Computed values

RhO(chd)* → RhO* + chd* on the Rh(211) surface (chd: 1,3-cyclohexadiene) was studied in rev-vdW-DF2 (remark: this method missed its lab check; the barrier may be too low, as DFT didn't follow the whole path), where its barrier height from the adsorbed reactant to the transition state equals 0.12 eV.
Within ωB97M-V/SMD//B3LYP-D4, the intermediate in the aqueous cleavage of the Si-O bond of Si(CH3)(OH)2-OSiH3 (a cluster model of a low-k organosilicate) by HO2⁻ (keeping its O-O bond) (3 further explicit waters, etchant at 1 mol/L, associative path; at this point: adduct) is found to have a Si(central)–O(leaving) Wiberg index of 0.54, an intrinsic atomic orbital (IAO) charge on the Si center of 1.76 e and an IAO charge q(O) of the leaving atom of -1.05 e.
A C atom (bonded to 2 H, C and Ga; one of 2 alike) of intact adsorbed GaEt3 on bare, unpassivated NiSi(010) (space group No. 62, Pnma setting, b shortest) (coverage 0.89 per nm²) was studied in r²SCAN ΔSCF on r²SCAN+rVV10 geometries (remark: its lab check passed, but had no case like this; the thin slab distorts; the surface is metastable, as it has a lower form; partly dissociated, with a bond stretched by over 18%; at best metastable, as a reacted form is lower), where its C 1s core-electron binding energy (CEBE) from EF on a scale anchored to one measured line equals 283.38 eV.
The reaction O-[C5H15N2Si]* + Hf(NMe2)4 → O-Hf(NMe2)3* + [C5H15N2Si]NMe2 (Hf(NMe2)4 = tetrakis(dimethylamido)hafnium) at a full inhibitor layer of tris(dimethylamino)(methyl)silane (bound by SiMe(NMe2)3 + H* → SiC5H15N2* + C2H7N; 1.4 per nm²) on a-SiO2 with an OH site density of 4.1 sites/nm² (1.45 nm² cell) was studied in r²SCAN+rVV10 (remark: not checked against measurements; one patch of a glass that a learned potential made; the slab has a lower form), where its reaction energy with the products still adsorbed, referenced to the separated reactants equals -0.36 eV.
a 4-layer stack of InSe in AbbA BccB CaaC AbbA stacking (sites lettered from the bottom, anions in capitals, doped by two symmetric gates, carriers at 300 K, atoms held fixed) was studied in rev-vdW-DF2 (remark: not checked against measurements), where its fraction of the added charge held by layer 3 from the bottom with the stack doped to 1×10¹³ electrons per cm² equals 0.27, its fraction of the added charge held by layer 4 from the bottom with the stack doped to 1×10¹³ electrons per cm² equals 0.24, its fraction of the added charge held by layer 1 from the bottom with the stack doped to 3×10¹³ electrons per cm² equals 0.25, its fraction of the added charge held by layer 2 from the bottom with the stack doped to 3×10¹³ electrons per cm² equals 0.24, its fraction of the added charge held by layer 3 from the bottom with the stack doped to 3×10¹³ electrons per cm² equals 0.25 and its fraction of the added charge held by layer 4 from the bottom with the stack doped to 3×10¹³ electrons per cm² equals 0.26.
the reaction Al(Cp)* → Al* + (Cp)* on Al-terminated θ-CuAl2(001) precovered with 10.9 Al per nm² (1.46 nm² cell) was studied in harmonic transition-state theory on optB88-vdW//rev-vdW-DF2 (remark: the same calculation in rev-vdW-DF2 missed its lab check on clean surfaces' barriers; the surface itself rearranges), where its log10 of the forward rate coefficient in s⁻¹ at 200 °C equals 6.3, its log10 of the forward rate coefficient in s⁻¹ at 300 °C equals 7.3 and its log10 of the forward rate coefficient in s⁻¹ at 400 °C equals 7.9.
An O atom (bonded to 2 In and 1 Ga; 3.71 Å from the defect) at interstitial H (charge +1; as a hydroxyl; nearest metals Zn at 2.2 Å, Ga at 2.4 Å, Zn at 2.6 Å, Zn at 2.7 Å and In at 2.7 Å) in a-InGaZnO4 (cooling rate 270 K/ps) was studied in LAK on r²SCAN geometries (remark: such values missed their lab check; a learned potential made the glass), where its C_Q (e²qQ/h) of ¹⁷O equals 4.55 MHz.
the reaction SiHOH* → OH* + SiH* on Si-terminated tetragonal MoSi2(112) was studied in harmonic transition-state theory on r²SCAN+rVV10//rev-vdW-DF2 (remark: the same calculation in rev-vdW-DF2 missed its lab check on barriers), where its log10 of the forward rate coefficient in s⁻¹ at 200 °C equals 7.6, its log10 of the forward rate coefficient in s⁻¹ at 300 °C equals 8.5 and its log10 of the forward rate coefficient in s⁻¹ at 400 °C equals 9.1.
Within r²SCAN with semicore states, an O atom (bonded to 4 In at 2.10 to 2.39 Å) in glassy In2O3 (defect-free, quenched sample 3) (remark: such values missed their lab check; a learned potential made the glass) is found to have a C_Q (e²qQ/h) of ¹⁷O of 2.76 MHz.
Within DFT-HSE06, B-doped wurtzite GaN with B on 12.5% of cation sites (stress-free, one quasi-random Ga42B6N48 cell, single domain) (remark: the same calculation in r2SCAN+rVV10 missed its lab check) is found to have a piezoelectric coefficient d31 of -0.8 pm/V and a piezoelectric coefficient d15 of -1.8 pm/V.
Within B3LYP-D4/C-PCM with no outer waters, aqueous [Ti(NH2O)(OH)(H2O)4]²⁺ (distorted pentagonal bipyramidal, singlet, ligand bound by 1 O on N and 1 amine N; ligand, in any protonation state: hydroxylamine) is found to have a maximum harmonic vibrational wavenumber of 3813 cm^-1.
Within PBEsol on r²SCAN+rVV10 geometries, a Pca2_1 Hf0.5Zr0.5O2 (011) slab in vacuum (8 cation layers) (polar axis c, Hf and Zr in alternate planes, with 3 × (O replaced by NH) on each face per 37 Å² cell) (remark: not checked against measurements; includes the effect of the field from its faces' net charge; it may have no barrier to the lower form; rough, as the bare film leaves this phase; only metastable) is found to have an energy per O-to-NH exchange on the clean film by reaction with NH3 and loss of H2O (products minus reactants) of 1.209 eV.